First-principles data

harmonic transition-state theory on RPBE//rev-vdW-DF2 gives the reaction SiCl* → Cl* + Si* on Si-terminated C49-TiSi2(021) (axes a < c < b) a 200 °C forward rate constant, log10(k/s⁻¹) of 4.3, a 300 °C forward rate constant, log10(k/s⁻¹) of 5.7, a 400 °C forward rate constant, log10(k/s⁻¹) of 6.7 and a 300 °C reverse rate constant per site at unit coverages, log10(k/s⁻¹) of 6.3. harmonic transition-state theory on rev-vdW-DF2 gives the reaction Ir(cyclo[CCH2CH2CHCHCH2CH2CH])(Cp)* → Ir(Cp)* + cyclo[CCH2CH2CHCHCH2CH2CH]* on Ir(211) (remark: this method missed its lab check on barriers; the barrier may be far too high, as the path may not begin at the reactant's lowest pose) a 200 °C forward rate constant, log10(k/s⁻¹) of 3.3, a 300 °C forward rate constant, log10(k/s⁻¹) of 5.1, a 400 °C forward rate constant, log10(k/s⁻¹) of 6.4 and a 300 °C reverse rate constant per site at unit coverages, log10(k/s⁻¹) of -2.4.